Calculated properties

Within r²SCAN+rVV10, Cs2TlScBr6 (space group Fm-3m, #225) is found to have a density ρ of 4.37 g cm⁻³, a formation energy ΔEcp relative to the most competing phases of 33 meV per atom and a cohesive energy of the solid of 3.52 eV/atom.

Within r²SCAN, BaIr2 (space group Fd-3m, #227) is found to have a density ρ of 14.19 g cm⁻³, a cohesive energy of the solid of 5.55 eV/atom and a DOS at the Fermi level of 0.695 per eV per atom.

MgVO(PO4) (space group C2/c, #15) was studied in r²SCAN, where its density ρ equals 3.53 g cm⁻³, its formation energy ΔEcp relative to the most competing phases equals 19 meV per atom and its cohesive energy of the solid equals 5.71 eV/atom.

Within r²SCAN+U, CoMnTeO6 (space group P4_2nm, #102) is found to have a density ρ of 5.98 g cm⁻³ and a formation energy ΔEcp relative to the most competing phases of -7 meV per atom.

Within PBEsol, AlPO4 (aluminum phosphate) (space group C2, #5) is found to have a density ρ of 1.93 g cm⁻³. When AlPO4 (berlinite, P3121) is measured, the density is 2.64 g/cm³.

MnCrO4 (space group P21/c) was studied in r²SCAN+U, where its density ρ equals 5.05 g cm⁻³ and its formation energy ΔEcp relative to the most competing phases equals 15 meV per atom.

Mn3O7 (space group P-1, #2) was studied in r²SCAN+U, where its density ρ equals 4.06 g cm⁻³ and its formation energy ΔEcp relative to the most competing phases equals 273 meV per atom.

GdAuSi (space group P-6m2) was studied in r²SCAN, where its density ρ equals 9.96 g cm⁻³, its formation energy ΔEcp relative to the most competing phases equals 12 meV per atom, its cohesive energy of the solid equals 4.91 eV/atom and its DOS at the Fermi level equals 0.44 per eV per atom.

Within PBE, Na3CrO7 (space group Cmm2, #35) is found to have a density ρ of 2.04 g cm⁻³, a formation energy ΔEcp relative to the most competing phases of 93 meV per atom and a cohesive energy of the solid of 4.03 eV/atom.

Within r²SCAN, FePSe (space group P2_1/c, #14) is found to have a density ρ of 6.36 g cm⁻³, a formation energy ΔEcp relative to the most competing phases of 105 meV per atom and a cohesive energy of the solid of 3.79 eV/atom. Measurements on it find a density of 6.2 g/cm³ (arsenopyrite type, 298 K, X-ray density).

Li3Nb2S4Cl (space group R-3m, #166) was studied in r²SCAN, where its density ρ equals 3.88 g cm⁻³, its formation energy ΔEcp relative to the most competing phases equals 9 meV per atom and its cohesive energy of the solid equals 4.68 eV/atom.

LaRh3Si2 (space group P6/mmm, #191) was studied in PBEsol, where its density ρ equals 8.56 g cm⁻³ and its DOS at the Fermi level equals 0.25 per eV per atom.

GdBiO4 (space group I41/a) was studied in r²SCAN+rVV10, where its density ρ equals 8.86 g cm⁻³, its formation energy ΔEcp relative to the most competing phases equals 8 meV per atom and its cohesive energy of the solid equals 5.26 eV/atom.

Sr7Ni2O12 (space group R32, #155) was studied in HSE06, where its density ρ equals 5.08 g cm⁻³.

Within r²SCAN, bcc chromium (NSP calculation) is found to have a density ρ of 7.63 g cm⁻³, a cohesive energy of the solid of 3.23 eV/atom and a DOS at the Fermi level of 0.59 per eV per atom. In the lab, Cr (bcc, Im-3m) shows a density of 7.1 g/cm³ (293 K) and a cohesive energy of 95 kcal/mol (heat of sublimation).

Within r²SCAN+U, Mn2SnCl6 (space group Pnnm, #58) is found to have a density ρ of 3.23 g cm⁻³ and a formation energy ΔEcp relative to the most competing phases of 43 meV per atom.

CsCu2VTe4 (space group Ama2, #40) was studied in PBE, where its density ρ equals 5.15 g cm⁻³, its formation energy ΔEcp relative to the most competing phases equals -13 meV per atom and its cohesive energy of the solid equals 3.30 eV/atom.

Th2OsSi3 (space group Fmmm, #69) was studied in r²SCAN, where its density ρ equals 9.86 g cm⁻³, its formation energy ΔEcp relative to the most competing phases equals -28 meV per atom, its cohesive energy of the solid equals 6.47 eV/atom and its DOS at the Fermi level equals 0.52 per eV per atom.

Mg(HF)2(BF4)2 (space group P2_1/c, #14) was studied in r²SCAN+rVV10, where its density ρ equals 2.49 g cm⁻³, its formation energy ΔEcp relative to the most competing phases equals 20 meV per atom and its cohesive energy of the solid equals 4.72 eV/atom.

BiI (bismuth monoiodide) (space group P2_1/m, #11) was studied in r²SCAN+rVV10, where its density ρ equals 6.78 g cm⁻³, its formation energy ΔEcp relative to the most competing phases equals 21 meV per atom and its cohesive energy of the solid equals 2.32 eV/atom.

Within r²SCAN, Lu2HfRe5Al (space group C2/m, #12) is found to have a density ρ of 15.60 g cm⁻³, a cohesive energy of the solid of 6.67 eV/atom and a DOS at the Fermi level of 0.52 per eV per atom.

AlP3O9 (aluminum metaphosphate) (space group Pnma, #62) was studied in r²SCAN+rVV10, where its density ρ equals 2.22 g cm⁻³, its formation energy ΔEcp relative to the most competing phases equals 32 meV per atom and its cohesive energy of the solid equals 5.64 eV/atom. Experimentally, AlP3O9 (phase not stated) has a density of 2.779 g/cm³.

LiNbO3-type FeScO3 (space group R3c, #161) was studied in r²SCAN+U+rVV10, where its density ρ equals 4.57 g cm⁻³ and its formation energy ΔEcp relative to the most competing phases equals 30 meV per atom.

Within r²SCAN, PrMg2PdPb (space group I4/mmm, #139) is found to have a density ρ of 7.14 g cm⁻³, a formation energy ΔEcp relative to the most competing phases of 6 meV per atom and a DOS at the Fermi level of 0.45 per eV per atom.

Mn2RuBe3 (space group P-3m1, #164) was studied in r²SCAN, where its density ρ equals 6.20 g cm⁻³, its formation energy ΔEcp relative to the most competing phases equals 84 meV per atom, its cohesive energy of the solid equals 4.27 eV/atom and its DOS at the Fermi level equals 0.32 per eV per atom.

Mg2VO3 (space group P-3m1, #164) was studied in r²SCAN, where its density ρ equals 4.32 g cm⁻³, its formation energy ΔEcp relative to the most competing phases equals 7 meV per atom and its cohesive energy of the solid equals 5.49 eV/atom.

Within vdW-DF3-opt2, half-Heusler HoAuPb is found to have a density ρ of 12.26 g cm⁻³, a formation energy ΔEcp relative to the most competing phases of -3 meV per atom and a DOS at the Fermi level of 0.07 per eV per atom.

Within r²SCAN, Ti2NiOs (space group Fm-3m) is found to have a density ρ of 10.16 g cm⁻³.

Within r²SCAN, Li2Pt3S4 (space group Immm, #71) is found to have a density ρ of 7.84 g cm⁻³, a formation energy ΔEcp relative to the most competing phases of 47 meV per atom and a cohesive energy of the solid of 4.38 eV/atom.

CuFeO2 (cuprous ferrite) (space group Pna2_1, #33) was studied in r²SCAN, where its density ρ equals 5.44 g cm⁻³, its formation energy ΔEcp relative to the most competing phases equals 97 meV per atom and its cohesive energy of the solid equals 4.71 eV/atom. In the lab, CuFeO2 (delafossite, R-3m) shows a density of 5.503 g/cm³ (calculated from lattice constants, X-ray cell).

Within r²SCAN+rVV10, Ta4C2PCl (space group R-3m, #166) is found to have a density ρ of 11.85 g cm⁻³, a formation energy ΔEcp relative to the most competing phases of 76 meV per atom, a cohesive energy of the solid of 7.59 eV/atom and a DOS at the Fermi level of 0.32 per eV per atom.

CsSn2Br4Cl (space group I4/mcm, #140) was studied in r²SCAN+rVV10, where its density ρ equals 4.62 g cm⁻³, its formation energy ΔEcp relative to the most competing phases equals 1 meV per atom and its cohesive energy of the solid equals 3.12 eV/atom.